Computed values

inward diffusion of O at the Al/Ir-terminated IrAl(110) surface (2.0 O atoms/nm², from its most stable site up to 2.15 Å deep to that 2.15 to 4.3 Å deep) was studied in BEEF-vdW on rescaled rev-vdW-DF2 geometries (remark: not checked against measurements; a whole plane shifted sideways, so it may depend on the slab's size), where its overall energy barrier without zero-point correction equals 0.74 eV.